DFT results

compound & system & functional & thermoelectric power at 900 K and a carrier density of 1e+18 cm⁻³ [uV/K] & thermoelectric power at 900 K and a carrier density of 1e+19 cm⁻³ [uV/K] & thermoelectric power at 900 K and a carrier density of 1e+20 cm⁻³ [uV/K] & thermoelectric power at 900 K and a carrier density of 1e+21 cm⁻³ [uV/K] \\
\hline
cubic scandium sesquioxide & n-type carriers & r2SCAN + SOC & -654 & -456 & -262 & -94 \\